Q: What does r²SCAN+rVV10 give for monoclinic (P21/c) Hf0.5Zr0.5O2 with Ge on 6.25% of the cation sites (clamped to the polar phase's (001) plane at -2% biaxial strain, in its own lowest orientation, one quasi-random Hf15Zr15Ge2O64 cell)?
A: The average Born effective charge of Ge is 4.46 e, the average Born effective charge of Hf is 5.16 e, the average Born effective charge of Zr is 5.26 e and the average Born effective charge of O is -2.58 e.

Task: estimate the DFT (r2SCAN) result for interstitial Mn in diamond cubic Si [Fd-3m] (net spin 4 μB at charge +1 and 3 μB at charge 0) (remark: such values missed their lab check).
Answer: PL FWHM (0 K, electron capture, initial charge +1) 0.09 eV and spectral width of the emission at T = 0 K (h⁺ capture, initial q = 0) 0.10 eV

Task: estimate the r²SCAN+rVV10 result for a substrate-free ZrO₂ film 3 cation layers thick, cut parallel to the (210) plane of the antipolar Pbca crystal (indexed on a 10.1 × 5.3 × 5.1 Å cell, bare) (remark: not checked against measurements; it may have no barrier to the lower form; only metastable).
Answer: layer-averaged cation Bader charge (cation layer 1, numbered from the side with the higher vacuum level) 2.59 e, layer-averaged cation Bader charge (cation layer 2, numbered from the side with the higher vacuum level) 2.63 e and layer-averaged cation Bader charge (cation layer 3, numbered from the side with the higher vacuum level) 2.59 e

Task: estimate the r²SCAN+rVV10 result for the reaction Sb (second layer) + Ge (top layer) → Sb (top layer) + Ge (second layer) (direct exchange between the top two layers; the two bonded atoms swap places directly, with no adatom or vacancy to help) on clean Ge(001) 2×1 (2.56 nm² cell) (remark: not checked against measurements; a bare dimer is flat rather than buckled in some state; the reference surface relaxed to a lower form).
Answer: activation barrier 1.24 eV, reverse reaction barrier 1.88 eV and overall reaction barrier, maximum energy rise from any state to a subsequent state 1.24 eV

Q: What does transition-state theory on CCSD(T)//PBE0-D3(BJ) with Lindemann falloff give for the gas-phase reaction Al(CH3CH(CH2)CH3)2(CH2CHCH2) → Al(CH3CH(CH2)CH3)(CH2CHCH2)(CH3) + CH3CHCH2 (remark: the same calculation in ωB97M-V missed its lab check on main-group rates; a bond opens before this saddle, over an unknown barrier)?
A: The upper bound on the rate constant as log10(k/s⁻¹), 300 °C, 100 Pa N₂ is -0.7.

Q: What does PBE0-D3(BJ)//ωB97X-D3(BJ) give for the gas-phase ion-pair formation e⁻ + MoO(NMe2)2 → Mo(NMe2)2⁺ + O⁻ + e⁻ (remark: not checked against measurements)?
A: The thermodynamic threshold energy at 0 K is 10.83 eV.

Q: What does harmonic transition-state theory on optB88-vdW//rev-vdW-DF2 give for cyclo[CH₂CH₂CH₂CH₂CH₂]* → cyclo[CH₂CH₂CH₂CH₂CH]* + H* on Cu(111) (remark: the same calculation in rev-vdW-DF2 missed its lab check on barriers)?
A: The log10 of the forward rate constant in s⁻¹ at 200 °C is -2.5, the log10 of the forward rate constant in s⁻¹ at 300 °C is 0.0, the log10 of the forward rate constant in s⁻¹ at 400 °C is 1.8, the 300 °C reverse rate constant per site at unit coverages, log10(k/s⁻¹) is 8.9 and the log10 of the reaction probability per incident gas molecule at 300 °C is -10.9.

Task: estimate the DFT-PBEsol result for tetragonal (P42/nmc) HfO2 with Sm on 18.8% of the cation sites and compensating vacancies on 4.69% of the O sites (stress-free, one quasi-random Hf26Sm6O61 cell) (remark: not checked against measurements; the tetragonal cell is distorted, and is tetragonal only on average; nearer to cubic than to tetragonal).
Answer: shortest lattice parameter of the pseudocubic cell 5.136 Å, length of the middle pseudocubic axis 5.137 Å and longest pseudocubic lattice constant 5.141 Å